Calculated properties

formula; space group; method; average atomic volume at the MLIP-relaxed geometry [Å³ per atom]; formation energy of the structure optimised solely with a machine-learnt potential [eV per atom]; MLIP hull distance at the MLIP-optimized geometry [meV atom⁻¹]
Fe2O3; #2; a learned potential, which relaxed it where DFT didn't; 10.72; -1.689; 64
ordered Ba0.5Sr0.5F2; #26; a learned potential, which relaxed it where DFT didn't; 16.04; -4.191; 41
RbYV2O6; #123; a learned potential, which relaxed it where DFT didn't; 14.16; -2.914; -2